- K2LiGaAs2 (Cmce), (110) surface, 4.8 Å film: GAM ionization energy 2.93 eV
- GaAlNAs (Pmn21), (100) surface, 3.5 Å film: HISS ionization energy 6.28 eV
- Ni₂PtF₈ (001) surface (C2/m), t_film = 8.3 Å: HSE06 (remark: not the ground state) ionization energy 9.03 eV
- Sc3Ga2N5 (Immm), (010) surface, 8.9 Å film: r2SCAN ionization energy 4.22 eV